DFT results

GeH4 in P212121 was studied in HSE06+D3, where its total magnetic moment per atom equals 0.0 Bohr magnetons per atom. Within r2SCAN+rVV10, the (102) surface of MgGa2SiN4 in I-42m is found to have a surface energy γ of 2.4 J/m2. Within r²SCAN, Rh₅BaAs₃ in Cmcm is found to have a V/N of 18 Å^3/atom. Within r²SCAN, Hf₂YN₃ in P6₃/mmc is found to have a shear modulus G of 151 GPa and a modulus of elasticity in tension of 373 GPa. Within HSE06, mercury(I) monofluorophosphate in Ibam is found to have a calculated lowest direct bandgap of 2.74 eV. Al₃HoCl₁₂ (10-11) in P3₁12 was studied in r2SCAN+rVV10, where its surface energy γ equals 0.2 J/m2. Within r2SCAN+DMFT at 600 K with a fixed double counting, AlFeCo₂ in Fm-3m is found to have a DMFT luminous transmittance of a 10 nm thick metallic film of 23 %, a PM-phase bandgap Eg in the DMFT calculation of optical spectra of 0.0 eV, a conductivity spectral weight from 0 to 0.5 eV in DMFT, normalised to its band-theory value of 54 %, a DMFT-calculated linear absorption coefficient for 5000 nm light of 19.4 per μm, a DMFT-calculated reflectivity R at λ = 5000 nm of 77 % and a DMFT solar absorptance of a flat surface of 37.2 %. Y₂N (10-14) in R-3m was studied in r2SCAN+rVV10, where its surface energy γ equals 1.2 J/m2. Within r2SCAN+U, RbFeTi3O8 in Cm is found to have a shear modulus G of 53 GPa and a modulus of elasticity in tension of 142 GPa. GeP₄S₇ in P-3m1 was studied in HSE06+D3, where its total magnetic moment per atom equals 0.0 Bohr magnetons per atom. CdZn3Te4 in P-43m was studied in r2SCAN+rVV10, where its crystallographic density Dx equals 5.73 g/cc, its formation energy ΔEcp relative to the most competing phases equals 11 meV atom⁻¹ and its E_coh equals 2.57 eV atom⁻¹. Within r²SCAN, CrLaSe₃ in Pnma (remark: without scattering by spins) is found to have a lattice thermal conductivity along the a axis at room temperature from the Boltzmann transport equation with r2SCAN of 2.30 W/m-K, a lattice thermal conductivity along the b axis at room temperature (BTE, r2SCAN) of 4.77 W/m-K, a lattice thermal conductivity along the c axis at room temperature (BTE, r2SCAN) of 2.23 W/m-K, a directionally averaged lattice thermal conductivity κl at room temperature for a monoisotopic composition (Peierls–Boltzmann equation, r2SCAN) of 3.17 W/m-K and a lattice thermal conductivity along the most conductive direction at room temperature (BTE, r2SCAN) of 4.77 W/m-K. Within r²SCAN, Al₃YGe₃ in R-3 is found to have a V/N of 22 Å^3/atom. Within r²SCAN, skutterudite Ir₂Sn₃Te₃ (10-11) in R-3 is found to have a surface energy γ of 0.9 J/m2. FeTi₄ in I4/m was studied in r²SCAN, where its V/N equals 16 Å^3/atom. Nb₃TiN₄ in Pm-3m was studied in r²SCAN, where its ⟨ε2^inter⟩ (λ = 800–2500 nm) equals 14.1, its average 700–1350 nm optical absorption per particle volume for a small spherical nanoparticle in water equals 0.83 μm² per μm³ and its average 400–700 nm optical absorption per particle volume for a small spherical nanoparticle in water equals 31.0 μm² per μm³. scheelite-type SrMoO4 in I41/a was studied in G₀W₀@r2SCAN (with r2SCAN's spin-orbit coupling added), where its calculated G₀W₀+SOC gap difference Eg(direct) − Eg(fundamental) equals 0.00 eV. Within r2SCAN+rVV10, Ag₂GeTe₂Se in Cmc2₁ is found to have a shear modulus G of 13 GPa and a modulus of elasticity in tension of 35 GPa. Within r²SCAN, the (01-12) surface of Ra3Lu4O9 in R-3 is found to have a surface energy γ of 0.9 J/m2. molybdenum sesquisulfide (10-1) in P2₁/m was studied in r²SCAN, where its surface energy γ equals 0.3 J/m2. Ti3B4 in Immm was studied in r²SCAN, where its r.m.s. velocity on the Fermi surface equals 4.50 10⁵ m/s, its ωp,a equals 5.17 eV, its b-axis plasma frequency equals 3.44 eV and its ωp,c equals 3.21 eV. MgHg3Te4 in P-43m was studied in r2SCAN, harmonic, where its frequency of the lowest-lying optic mode at the Brillouin-zone centre (r²SCAN, imaginary taken as negative) equals 15 1/cm, its maximum Γ-point phonon frequency ω_max (r²SCAN, no non-analytic term correction) equals 242 1/cm, its DFT (r2SCAN) frequency of the lowest-lying period-doubling lattice mode (imaginary taken as negative) equals 18 1/cm, its largest-magnitude imaginary frequency in the r2SCAN phonon spectrum (shown as negative, 0 if none) equals 0 1/cm, its maximum phonon frequency (r2SCAN) equals 251 1/cm and its mean phonon wavenumber at the r²SCAN level equals 100 1/cm. Within r2SCAN+rVV10, Zr₃Te₂ in I4/mmm is found to have a calculated band gap Eg of 0.0 eV. Within strained cells' stresses (r2SCAN), RbMoSbO6 in Ima2 is found to have a longitudinal (P-wave) modulus fed into AMSET of 165 GPa. TiMgDy₂O₆ in P2₁/c was studied in r2SCAN+rVV10, where its static dielectric constant equals 22. In the lab, it shows a static permittivity of 23 (ceramic, at 10 GHz). Within HSE06, ZnSeO3 in Pnma (temperature: 300) is found to have a HSE06 κph(300 K) along the crystallographic c axis from the Peierls–Boltzmann equation of 1.19 W/m-K. Ti2TaMo2 in R-3m was studied in r²SCAN (remark: the magnetic order is undecided), where its total magnetic moment per atom equals 0.1 Bohr magnetons per atom. Within r2SCAN+rVV10, Ag₂CaO₄ (110) in I4₁/a is found to have a surface energy γ of 1.6 J/m2. Within derived from AMSET without the carriers' screening of phonons (r2SCAN's bands fitted to HSE06's, with spin-orbit coupling), and from the phonons' Boltzmann equation (r2SCAN+rVV10), TaAgCs₂Te₄ in Fddd is found to have a peak p-type ZT at 900 K with the lattice thermal conductivity scaled from 300 K of 1.04. Cd5SeS4 in R3m was studied in perturbation theory (r2SCAN), where its ε∞ used in AMSET equals 5.7. Within PBE0, ThRbF₅ in P2₁/c is found to have a calculated lowest direct bandgap of 9.98 eV, a crystallographic density Dx of 5.80 g/cc and a formation energy ΔEcp relative to the most competing phases of 14 meV atom⁻¹. aluminum arsenite in Pnma was studied in PBE0 (remark: without LO-TO splitting), where its ω_max(Γ) equals 721 1/cm.